Crystal  Space group  Case  Method  Result
Ni2GeSi  P21  -1% biaxial strain in the (001) plane  GGA-PBEsol  unit-cell parameter a 4.540 angstrom; unit-cell parameter b 4.480 angstrom; c-axis length 4.672 angstrom; volumetric mass density 7.624 g cm⁻³; average nearest-neighbor distance ⟨dNN⟩ 2.353 angstrom; smallest first-neighbour distance of silicon 2.327 angstrom
Mo1 N2 Ta1  No. 187  external pressure of 6 GPa  GGA-PBE  unit-cell parameter a 2.896 angstrom; c-axis length 11.33 angstrom; volumetric mass density 12.30 g cm⁻³; average nearest-neighbor distance ⟨dNN⟩ 2.185 angstrom; smallest first-neighbour distance of tantalum 2.198 angstrom; maximum distance from Ta to its first-shell neighbors 2.221 angstrom
C1 Ge2 Sn1 Zr2  No. 119  -  GGA-PBEsol  unit-cell parameter a 3.978 angstrom; c-axis length 17.62 angstrom; volumetric mass density 5.460 g cm⁻³; average nearest-neighbor distance ⟨dNN⟩ 2.396 angstrom
Ge3 N8 Si3  No. 6  -0.5% equibiaxial strain in (100)  GGA-PBEsol  unit-cell parameter a 7.829 angstrom; unit-cell parameter b 2.978 angstrom; c-axis length 7.805 angstrom; volumetric mass density 4.343 g cm⁻³; average nearest-neighbor distance ⟨dNN⟩ 1.759 angstrom; smallest first-neighbour distance of nitrogen 1.725 angstrom
I2 P1 Rb5  No. 123  external pressure of 1 GPa  PBE+D3(BJ)  unit-cell parameter a 5.818 angstrom; c-axis length 11.62 angstrom; volumetric mass density 3.006 g cm⁻³; average nearest-neighbor distance ⟨dNN⟩ 3.456 angstrom; smallest first-neighbour distance of phosphorus 3.629 angstrom; maximum distance from P to its first-shell neighbors 3.629 angstrom
C1 Fe4 Sn1 Ti2  No. 123  external pressure of 10 GPa  LDA  unit-cell parameter a 3.888 angstrom; c-axis length 5.666 angstrom; volumetric mass density 8.723 g cm⁻³; average nearest-neighbor distance ⟨dNN⟩ 2.365 angstrom; smallest first-neighbour distance of titanium 2.322 angstrom; maximum distance from Ti to its first-shell neighbors 2.833 angstrom
Pb5Ge3O8  Cm  -3% biaxial strain in the (010) plane  rev-vdW-DF2  unit-cell parameter a 4.841 angstrom; unit-cell parameter b 4.931 angstrom; c-axis length 22.62 angstrom; volumetric mass density 8.498 g cm⁻³; average nearest-neighbor distance ⟨dNN⟩ 2.107 angstrom; smallest first-neighbour distance of germanium 1.891 angstrom
Ag1 Cr1 O6 Si2  No. 15  -  PBE+U  unit-cell parameter a 9.829 angstrom; unit-cell parameter b 8.982 angstrom; c-axis length 5.387 angstrom; β (conventional cell) 107.2 °
ZrSnSe4  -  sheet, +1% uniaxial strain along a shortest lattice vector  GGA-PBEsol  unit-cell parameter a 3.749 angstrom; unit-cell parameter b 6.639 angstrom; average nearest-neighbor distance ⟨dNN⟩ 2.686 angstrom; vertical height h between the lowest and highest atoms 3.185 angstrom; smallest first-neighbour distance of zirconium 2.677 angstrom; maximum distance from Zr to its first-shell neighbors 2.709 angstrom
Co1 Fe2 In16 Y4  No. 123  -  GGA-PBE  unit-cell parameter a 6.588 angstrom; c-axis length 12.31 angstrom
Mo2SeTe3  P-6m2  -  rev-vdW-DF2  unit-cell parameter a 3.476 angstrom; c-axis length 27.61 angstrom; volumetric mass density 7.517 g cm⁻³; average nearest-neighbor distance ⟨dNN⟩ 2.672 angstrom; smallest first-neighbour distance of molybdenum 2.570 angstrom; maximum distance from Mo to its first-shell neighbors 2.729 angstrom
Mo1 Se4 W1  No. 187  -  PBE+D3(BJ)  unit-cell parameter a 3.276 angstrom; c-axis length 12.74 angstrom; volumetric mass density 8.351 g cm⁻³; average nearest-neighbor distance ⟨dNN⟩ 2.530 angstrom; smallest first-neighbour distance of tungsten 2.534 angstrom; maximum distance from W to its first-shell neighbors 2.534 angstrom
As3 Ga2 In4 Sb3  No. 5  uniaxial strain ∥ [001]: +2.4%  r²SCAN  unit-cell parameter a 18.32 angstrom; unit-cell parameter b 6.168 angstrom; c-axis length 6.332 angstrom; volumetric mass density 5.516 g cm⁻³; average nearest-neighbor distance ⟨dNN⟩ 2.596 angstrom; smallest first-neighbour distance of gallium 2.498 angstrom
Ag9 Cu1 In2 Sn4  No. 8  uniaxial strain ∥ [100]: +1%  GGA-PBEsol  unit-cell parameter a 10.71 angstrom; unit-cell parameter b 9.610 angstrom; c-axis length 5.915 angstrom; volumetric mass density 9.493 g cm⁻³; average nearest-neighbor distance ⟨dNN⟩ 2.853 angstrom; smallest first-neighbour distance of copper 2.775 angstrom
C1 In2 K1 Sb1  No. 99  -1.5% equibiaxial strain in (001)  r²SCAN  unit-cell parameter a 4.535 angstrom; c-axis length 6.835 angstrom; volumetric mass density 4.755 g cm⁻³; average nearest-neighbor distance ⟨dNN⟩ 2.575 angstrom; smallest first-neighbour distance of indium 2.326 angstrom; maximum distance from In to its first-shell neighbors 2.326 angstrom
Gd1 La1 O2 S1  No. 156  -  GGA-PBE  unit-cell parameter a 3.971 angstrom; c-axis length 6.816 angstrom; volumetric mass density 6.425 g cm⁻³; average nearest-neighbor distance ⟨dNN⟩ 2.466 angstrom; smallest first-neighbour distance of lanthanum 2.390 angstrom; maximum distance from La to its first-shell neighbors 2.426 angstrom